DFT results

## gaseous CoI(CO)2, name: dicarbonyliodocobalt
ωB97M-V//ωB97X-D3(BJ) results
remark: not checked against measurements; unsure, as CCSD(T) disagrees; spin-contaminated
electron affinity (adiabatic): 1.64 eV

## the gas-phase dissociation ScHCl2⁻ → ScCl2 + H⁻
ωB97M-V//ωB97X-D3(BJ) results
remark: not checked against measurements
dissociation energy at 0 K: 3.79 eV

## CH3CH(CH3)CH3 adsorbed on the Al-terminated Al3Ti(110) surface
detailed balance with unit sticking on optB88-vdW//rev-vdW-DF2 results
remark: the same calculation in rev-vdW-DF2 missed its lab check on binding energies
log₁₀ of the desorption rate coefficient in s⁻¹ at 200 °C: 11.2
log₁₀ of the desorption rate coefficient in s⁻¹ at 300 °C: 11.8
log₁₀ of the desorption rate coefficient in s⁻¹ at 400 °C: 12.2

## CaMgPb (Pnma), crystal structure from r2SCAN, cell edges b, a, c in order of increasing length
r2SCAN + Boltzmann transport with a constant relaxation time results
remark: this method missed its lab check on Hall coefficients for a constant mean free path; its Fermi surface is small, so slight doping could change this greatly
ordinary Hall effect (OHE) coefficient in a weak a-axis magnetic field at 295 K (negative for electrons): -97.0 ×10⁻¹⁰ m³/C
ordinary Hall coefficient R_0 at 295 K in a weak field parallel to b (negative for electron-like carriers): 688 ×10⁻¹⁰ m³/C
low-field ordinary R_H (295 K, H ∥ c): 601 ×10⁻¹⁰ m³/C
low-field ordinary Hall constant at 295 K, averaged over field directions (positive if hole-like): 397 ×10⁻¹⁰ m³/C

## perovskite BaTiO3 with 1 N for O and 1 F for O in 8 formula units, lowest arrangement found, stress-free, space group Cm, pseudocubic axes a ≤ b ≤ c, single domain at 0 K and fixed strain
r2SCAN+rVV10 with PBEsol's Born charges and ε∞ results
remark: this method missed its lab check; seems to include a switch that may be irreversible; the cell is polar, so this may be a frozen ferroelectric's response
b-axis relative permittivity between −1 and +1 MV/cm: 219
P_ind along b (E = 1 MV/cm, stiffer sense): 6.79 μC/cm2
stored energy density ∫E dP from 0 to 1 MV/cm along b, on the stiffer side of the P–E curve: 2.95 J/cm³
field-induced polarization at 1 MV/cm along b in the softer sense: 31.87 μC/cm2
b-axis energy storage density (ESD) at 1 MV/cm in the softer sense: 4.21 J/cm³

## gallium-doped Hf0.5Zr0.5O2 in the polar Pca2_1 phase, Ga on 12.5% of cation sites with compensating V_O on 3.12% of O sites, zero external stress, single Hf14Zr14Ga4O62 SQS cell, lowest-lying free (unconstrained) switching path found, 32-f.u. cell
r2SCAN+rVV10 results
remark: not checked against measurements
energy barrier for polarization reversal: 64.1 meV per formula unit

## α-cristobalite SiO2(101) slab terminated by 4.9 single Si–OH groups per nm² of surface, etch step (*NH)2(*O)SiF + HCl(g) → (*NH)2SiClF + *OH (HCl breaking the Si-O back bond; NH in place of two of the site's O neighbours), 1.63 nm² surface cell
RPBE//r2SCAN+rVV10 results
remark: not checked against measurements
initial-state adsorption energy E_ad (negative for binding): -0.17 eV
product energy relative to the separated reactants: 0.80 eV
product energy relative to the separated reactants at the best site found: 0.78 eV

## C in an interstitial site of the Σ3 (111)[1-10] symmetric tilt boundary of CsCl-type RuAl, 6.49 at/nm² of solute
DFT (r2SCAN) results
remark: the solute's site lies off the boundary plane; the solute changed the boundary's structure
smallest distance between an carbon atom and any ruthenium atom: 1.97 angstrom
smallest distance between an carbon atom and any aluminum atom: 2.01 angstrom
QTAIM (Bader) atomic charge of the C solute: -1.51 e
grain boundary expansion relative to the clean boundary, measured along the boundary normal: 0.39 angstrom

## SiF2I2 adsorbed on the Si-terminated NiSi2(111) surface
RPBE//rev-vdW-DF2 results
remark: the same calculation in rev-vdW-DF2 missed its lab check
energy of adsorption (negative = exothermic): 0.24 eV
ΔE_form (ref. HF(g), SiH4(g), HI(g), H2(g)): -3.13 eV

## self-trapped holes (a peroxide at charge +2) in amorphous Ga-Zn oxide (Ga:Zn = 5:1), on atoms within a few Å of an O site at the top of the valence band, originally bonded to Ga at 1.83 Å, Ga at 1.84 Å, Zn at 2.01 Å, Fermi level at the conduction band minimum, against the perfect film
HISS results
remark: a learned potential made the glass; not checked against measurements, and a related check on crystals missed; one site in one model
charged-state formation energy (q = +2): 6.30 eV

## Ru(0001), with a quarter layer of O in hcp hollows (2×2), surface Ru atom (bonded to 2 H, O and 9 Ru; 1.1 Å below the adsorbate-free surface's top heavy atom) beside reacted SiH4 (split into SiH2 (on Ru) and 2 × H (on Ru)), coverage 0.99 per nm²
RPBE ΔSCF on r2SCAN+rVV10 geometries results
remark: its lab check passed, but had no case like this; other products may be lower
Ru 3d5/2 core-level binding energy relative to E_F (calibrated against one experimental peak): 279.98 eV
Ru 3d5/2 binding energy shift relative to the substrate peak: -0.02 eV

## a-La2Si2O7, reaction La-O + H2O → La-OH + H-O of one molecule with one La-O bond, one 2.75 Å bond, chosen for its low-lying saddle point, between the attacked La (bonded to 8 O) and the leaving O (bonded to 1 Si and 2 La, at 92° and 98° to the bond)
PBE0-D3(BJ) on r2SCAN+rVV10 geometries results
remark: a learned potential made the glass
theoretical E_g(Γ) before the molecule arrives: 6.59 eV
theoretical zone-centre energy gap of the cell before the neighbouring molecule reacts: 6.72 eV

## bare α-Al2O3(0001), etch step *AlF2 + HF(g) → *AlF2-F + H (on 1 O) (HF splitting its H-F bond; once the site has reacted with 2 HF), 1.37 nm² cell
RPBE//r2SCAN+rVV10 results
remark: not checked against measurements
reaction energy relative to the separated reactants: -2.92 eV

## the aqueous cleavage of the Si-N bond of Si(NH2)2F-NHSiH3 (a cluster model of silicon nitride) by HF with acetic acid, 3 further explicit waters, etchant at 1 mol/L, its parts already together, associative path
ωB97M-V/SMD//B3LYP-D4 results
remark: this method missed its lab check
free energy of the pre-reaction complex with respect to the isolated reactants at 25 °C: 8.2 kJ mol⁻¹
ΔG(INT1, adduct) at 25 °C relative to separated reactants: -52.5 kJ mol⁻¹
ΔG of the second intermediate vs. separated reactants (adduct, 25 °C): -53.3 kJ mol⁻¹
Gibbs energy of the third activated complex (Si-O bond forming) minus the summed Gibbs energies of the individual reactants at 25 °C: -35.6 kJ mol⁻¹
free energy of adduct intermediate IM3 with respect to the isolated reactants at 25 °C: -76.0 kJ mol⁻¹
Gibbs free energy of the fourth intermediate (adduct) relative to the separated reactants at 25 °C: -82.2 kJ mol⁻¹

## splitting of chemisorbed CH2CC into adsorbed CHCC and a hydrogen adatom on Al-terminated Al3Ta(110)
RPBE//rev-vdW-DF2 results
remark: not checked against measurements
reaction energy relative to isolated adsorbed species, without coadsorbate interactions: -0.07 eV

## the aqueous cleavage of the Ge-O bond of Ge(OH)3-OH by HF2⁻, 3 further explicit waters, etchant at 1 mol/L, associative path
r2SCAN-D4/SMD//B3LYP-D4 results
remark: this method missed its lab check
Δ‡G at 25 °C (greatest increase from the reactants or any preceding local minimum): 22.9 kJ mol⁻¹
per-bond log10 TST rate (rate in s⁻¹) for 1 M etchant at T = 25 °C: 8.8

## a-HfO2, reaction Hf-O + H2O → Hf-OH + H-O of one molecule with one Hf-O bond, one bond chosen for a low-lying TS, d(Hf–O) = 2.08 Å, ∠Hf–O–Hf = 106° and 147° from this bond, 6 O on the attacked Hf, 3 Hf on the leaving O
transition-state theory on r2SCAN+rVV10 results
remark: not checked against measurements; a learned potential made the glass; other bonds change too; the attacked bond doesn't fully break; no tunnelling or back reaction
log10 of the pre-exponential factor in s⁻¹ at 25 °C, including the zero-point contribution: 14.1
log10 of the pre-exponential factor in s⁻¹ at 400 °C, including the zero-point contribution: 13.3
log10 of the pre-exponential factor in s⁻¹ at 900 °C, including the zero-point contribution: 13.0

## anatase titanium dioxide, Ta_{i} defect
DD-RSH-CAM results
remark: a lower state may be missing; an unsure finite-size correction; this method missed its lab check on levels
luminescence band width at 300 K for capture of a hole by the defect with charge +4: 0.80 eV

## Cl–Si(100)(2×1) with one Si–Cl bond per dimer atom, C atom (in C2H4O; bonded to 3 H and C) of reacted MeCHO (inserted into a surface Si-Si bond), coverage = 0.85/nm2
r2SCAN ΔSCF on r2SCAN+rVV10 geometries results
remark: not checked against measurements; other products may be lower
core-level C 1s binding-energy shift (relative to C bonded to 3 H and C in gaseous MeCHO): -1.58 eV
initial-state part of the C 1s shift (relative to C bonded to 3 H and C in gaseous MeCHO): 0.30 eV
final-state (screening) part of the C 1s shift (relative to C bonded to 3 H and C in gaseous MeCHO): -1.88 eV

## amorphous In-Zn oxide (In:Zn = 1:1), O atom (bonded to 4 Zn at 1.90 to 2.10 Å), defect-free, quenched sample 1
LAK on r2SCAN geometries results
remark: such values missed their lab check; a learned potential made the glass
C_Q (e²qQ/h) of ¹⁷O: -1.87 MHz

## TiN (Fm-3m), neutral N vacancy, removed N referred to the pure element
DFT (r2SCAN) results
remark: not checked against measurements
formation energy: 3.05 eV

## molybdenum interstitial in amorphous HfSiO4, E_F = E_CBM − E_g/2
HSE06 on r2SCAN geometries results
remark: not checked against measurements; a learned potential made the glass; a higher charge may be more stable
lowest-energy charge state: 2 e

## amorphous oxide with a metal composition of In:Ga:Zn = 4:2:3, Zn atom (bonded to 4 O at 1.93 to 2.11 Å), quenched, defect-free, sample ID 4
DFT (r2SCAN) results
remark: such values missed their lab check; a learned potential made the glass
nuclear quadrupole coupling constant C_Q of ⁶⁷Zn: 14.7 MHz
electric field gradient asymmetry parameter: 0.67

## amorphous In-Ga-Zn oxide (In:Ga:Zn = 1:2:1), O atom (bonded to 3 Ga at 1.84 to 1.88 Å), defect-free, quenched sample 4
LAK on r2SCAN geometries results
remark: such values missed their lab check; a learned potential made the glass
C_Q (e²qQ/h) of ¹⁷O: 5.33 MHz